When unstrained NiTiO3 (trigonal, R-3) is measured, the ordered moment is 2.2 μB (for Ni, 4.2 K). With GGA-PBE, we obtain for ilmenite nickel titanium oxide in #148 ((0001)-plane biaxial strain: +2.4%, cell clamped out of plane) a largest single-site spin moment (m_max) of 1.543 μ_B, a strain energy of 15.77 meV per atom and an avg. in-plane stress (+ = tension) of 10.11 GPa.